First-principles data

r²SCAN+SOC run on MgPt9Al2 (P4/mmm) finished: mean density of states in a window of roughly ±0.4 eV centred on EF = 0.630 states/eV per atom
DFT (PBEsol) run on γ′-TaCo₃, As_Co, 1 in 24 finished: mean density of states in a window of roughly ±0.4 eV centred on EF = 0.897 states/eV per atom
mBEEF run on RaCd₂Sb₂ (No. 164), Ag_Cd, 1 in 12 (remark: doubtful: it includes the strain energy of another functional's geometry) finished: energy of substitution = 0.6 eV
r2SCAN meta-GGA run on CaNi₂In₂ (No. 139) finished: heat of formation = -0.2 eV per atom
r²SCAN+rVV10 run on ScPS₄, Pb_Sc in a sheet, 1 in 6 (remark: doubtful: it includes the strain energy of another functional's geometry) finished: energy of substitution = 5.1 eV
MS2 run on MgSnN2 (Pna21), (100) surface, 14.8 Å film (remark: doubtful: it includes the strain energy of another functional's geometry) finished: surface energy σ = 1.8 J m⁻²
rVV10 run on In₄Se₃S (No. 6) (remark: without LO-TO splitting) finished: highest Γ-point phonon frequency = 271 cm⁻¹
HSE03 run on VMo2TaS8 (P3m1), neutral Ta-on-Mo antisite (site 2 of 2), 36-atom cell finished: largest local spin magnetic moment μ_spin = 1.113 μB
sX-LDA run on Al₃B₅N₅P₃ (No. 1), neutral Va_P (next to 4 B), 32-atom cell finished: computed maximum bandgap in the neighbourhood of the Fermi energy = 0.864 eV, computed HOMO-LUMO energy gap ΔEHL = 0.743 eV, net spin magnetic moment per cell = 1 μB, largest local spin magnetic moment μ_spin = 0.317 μB
HSE12s run on P₂S₃ (No. 31) finished: computed VBM–CBM gap = 3.3 eV
PET-OMat-S (machine-learned potential) run on GaSe, neutral Va_Ga in a sheet, 36-atom cell, Ga-rich finished: formation energy = 2.3 eV
SevenNet-0+D3(BJ) (machine-learned potential) run on Zn₂CdHgTe₃Se (No. 8) finished: bulk modulus B = 47 GPa
DFT (PBEsol) run on Co₂Pd₅AuNi₆ (No. 5) finished: V/N = 13 A^3/atom
HSE12s run on Au₂Al, (110) film, about 10 Å thick finished: E_vac − EF = 4.6 eV
rSCAN run on YGaI (P-3m1), sheet, 2 layers finished: mean density of states in a window of roughly ±0.2 eV centred on EF = 0.212 states/eV per atom
B3PW91 run on CuAg₃Zn₂Si₂Te₈ (No. 5) (remark: doubtful: it includes the strain energy of another functional's geometry) finished: mixing energy relative to Cu₂ZnSiTe₄ and Ag₂ZnSiTe₄ in the I4̄2m structure = 5.076 meV atom⁻¹